{"formula": "AgTl2AsSe4", "sg": "P1, #1", "case": "neutral As antisite on the Tl site (next to 1 Ag, 1 As, 6 Se and 2 Tl), 32-atom cell", "xc": "PBEsol", "mean outward shift of the defect site's first shell of neighbours [Å]": -0.204, "largest shift of a host atom [Å]": 1.701}
{"formula": "Ni3GeSe4(100) surface", "sg": "I-42m, #121", "case": "10.7 Å film", "xc": "vdW-DF-cx", "density of states within about 0.2 eV of the Fermi level [states/eV per atom]": 0.729}
{"formula": "In2SnBr2I2(110) surface", "sg": "C2/m, #12", "case": "12.4 Å film", "xc": "HSEsol", "electron affinity [eV]": 3.59}
{"formula": "Zr2N2O(100) surface", "sg": "I4/mmm, #139", "case": "10.0 Å film", "xc": "HISS", "electron affinity [eV]": 1.89}
{"formula": "Hf4Zr2CN5(010) surface", "sg": "C2/m, #12", "case": "4.8 Å film", "xc": "r²SCAN", "work function [eV]": 3.32}
{"formula": "Mg3Pd4Al2", "sg": "P-3m1, #164", "case": "neutral Mg antisite on the Al site, 36-atom cell", "xc": "r²SCAN", "density of states within about 0.4 eV of the Fermi level [states/eV per atom]": 0.357}
{"formula": "CaFeIrP2", "sg": "I-4m2, #119", "xc": "LAK", "density of states within about 0.4 eV of the Fermi level [states/eV per atom]": 0.311}
{"formula": "HfZr6In", "sg": "P4/mmm, #123", "case": "neutral Zr-site vacancy (next to 4 Hf and 8 Zr), 32-atom cell", "xc": "r²SCAN+SOC", "density of states within about 0.4 eV of the Fermi level [states/eV per atom]": 1.163}